Computed values

Crystal & Symmetry & Method & Result \\
\hline
SrIr4B4 & I4/m & r²SCAN & density ρ 12.61 g cm⁻³; energy relative to competing phases 77 meV/atom; cohesive energy per atom 6.56 eV per atom; total density of states (TDOS) at E$_{F}$ 0.36 per eV per atom \\
scandium tantalum boride (ScTaB$_{4}$) & Pmmm, No. 47 & PBE & density ρ 7.90 g cm⁻³; cohesive energy per atom 7.10 eV per atom; total density of states (TDOS) at E$_{F}$ 0.11 per eV per atom \\